{"formula": "KLaPdO3 (potassium lanthanum palladium oxide)", "sg": "C2/m", "case": "+1.6% biaxial strain in the (010) plane, other dimensions held", "xc": "PBE", "energy difference ΔE with respect to the unstrained lattice [meV atom⁻¹]": 3.489, "mean in-plane stress (negative in compression) [GPa]": 2.276}
{"formula": "CuAu-ordered CuInS2", "sg": "P-4m2", "case": "+2% uniaxial strain along [100], other dimensions held", "xc": "r2SCAN", "energy difference ΔE with respect to the unstrained lattice [meV atom⁻¹]": 3.219, "uniaxial stress (tension positive) [GPa]": 2.394}
{"formula": "gallium oxide", "sg": "R-3", "case": "+1.2% uniaxial strain along [0001]", "xc": "SevenNet-0 (machine-learned potential)", "energy difference ΔE with respect to the unstrained lattice [meV atom⁻¹]": 0.945, "uniaxial stress (tension positive) [GPa]": 2.387}
{"formula": "ordered ZrGe0.5Si0.5O4", "sg": "I-4", "case": "-0.8% uniaxial strain along [100]", "xc": "rigid-ion Morse (force field)", "energy difference ΔE with respect to the unstrained lattice [meV atom⁻¹]": 0.759, "uniaxial stress (tension positive) [GPa]": -2.972}
{"formula": "Ta-Ti-W-Mo compound TaTiWMo", "sg": "Pmmn", "case": "-1.5% uniaxial strain along [100]", "xc": "MACE-MPA-0 (machine-learned potential)", "energy difference ΔE with respect to the unstrained lattice [meV atom⁻¹]": 3.076, "uniaxial stress (tension positive) [GPa]": -3.925}
{"formula": "LiScSTe", "sg": "Pmm2", "case": "-3% biaxial strain in the (001) plane", "xc": "PET-OMat-S (machine-learned potential)", "energy difference ΔE with respect to the unstrained lattice [meV atom⁻¹]": 15.68, "mean in-plane stress (negative in compression) [GPa]": -3.701}
{"formula": "cadmium antimonide", "sg": "Pbca", "case": "-0.75% biaxial strain in the (001) plane", "xc": "MACE-MPA-0+D3(BJ) (machine-learned potential)", "energy difference ΔE with respect to the unstrained lattice [meV atom⁻¹]": 0.779, "mean in-plane stress (negative in compression) [GPa]": -0.582}
{"formula": "Cu-Cd-Sn compound Cu2CdSn", "sg": "P-6m2", "case": "-1.2% biaxial strain in the (11-20) plane", "xc": "PBEsol", "remark": "doubtful", "energy difference ΔE with respect to the unstrained lattice [meV atom⁻¹]": 1.156}
{"formula": "Ni-Ga-Sn compound Ni6GaSn", "sg": "P-6m2", "case": "+3.6% biaxial strain in the (0001) plane", "xc": "SevenNet-l3i5 (machine-learned potential)", "energy difference ΔE with respect to the unstrained lattice [meV atom⁻¹]": 22.90, "mean in-plane stress (negative in compression) [GPa]": 7.539}
{"formula": "NbMoN2 (niobium molybdenum nitride)", "sg": "P-3m1", "case": "+1.6% biaxial strain in the (0001) plane, other dimensions held", "xc": "PBE", "remark": "doubtful", "energy difference ΔE with respect to the unstrained lattice [meV atom⁻¹]": 11.53}
{"formula": "zinc-blende InSb", "sg": "F-43m", "case": "+2% uniaxial strain along [110]", "xc": "rSCAN", "energy difference ΔE with respect to the unstrained lattice [meV atom⁻¹]": 2.038, "uniaxial stress (tension positive) [GPa]": 1.137}
{"formula": "Li-Pt-Zn compound Li2Pt5Zn5", "sg": "Cmm2", "case": "-1.5% biaxial strain in the (001) plane", "xc": "PET-MAD-S 1.6 (machine-learned potential)", "energy difference ΔE with respect to the unstrained lattice [meV atom⁻¹]": 4.766, "mean in-plane stress (negative in compression) [GPa]": -3.111}